DFT results

[r2SCAN+rVV10] AlIn3N3Sb (space group P3m1): formation energy = -0.35 eV/atom
[vdW-DF] Sc3SbSTe5 (space group R3m) (remark: doubtful: it includes the strain energy of another functional's geometry): formation energy = -1.06 eV/atom
[SevenNet-l3i5 (machine-learned potential)] K2TeF2Cl4 (space group I4/mmm): formation energy = -1.69 eV/atom
[DFT (PBEsol)] CoRuMoW (space group Pmm2): formation energy = 0.07 eV/atom
[WC] Al2Cd5 (space group C2/c) (remark: doubtful: it includes the strain energy of another functional's geometry): formation energy = 0.07 eV/atom
[r2SCAN meta-GGA] Sn2Al4NiY (space group R-3m): formation energy = -0.39 eV/atom
[DFT (PBEsol)] InLaH6 (space group R-3m): formation energy = -0.04 eV/atom
[RPA@PBEsol] RuNiPtAl (space group F-43m) (remark: doubtful: it includes the strain energy of another functional's geometry): formation energy = -0.19 eV/atom
[DFT (PBEsol)] Hg2Pb2SeTe3 (space group R-3m): formation energy = -0.19 eV/atom
[HSE06 hybrid DFT] SrMg5Bi4 (space group P-3m1) (remark: doubtful: it includes the strain energy of another functional's geometry): formation energy = -0.52 eV/atom
[HSE06 hybrid DFT] Al3Ga5P5As3 (space group Pm) (remark: doubtful: it includes the strain energy of another functional's geometry): formation energy = -0.36 eV/atom
[r2SCAN meta-GGA] MoAg2LiO3F3 (space group R3): formation energy = -1.98 eV/atom